DFT results

Crystal & Space group & Case & Method & Remark & Surface energy [J/m2] \\
\hline
MgHfBi & P4/nmm, #129 & (100) surface, slab thickness = 8.7 Å & PET-OMat-S (machine-learned potential) & - & 1.00 \\
Mn4RhCo3 & I4/mmm & (100) surface, 10.1 Å film & DFT (PBEsol) & - & 2.63 \\
RbNa$_{2}$Bi & Pmmn, #59 & (010) surface, slab thickness = 10.8 Å & OFR2 & doubtful: it includes the strain energy of another functional's geometry & 0.30 \\
TiMn$_{2}$O$_{6}$ & P$\bar{3}$1m, #162 & (10$\bar{1}$0) surface, slab thickness = 16.5 Å & DFT (r2SCAN) & not the ground state & 2.04 \\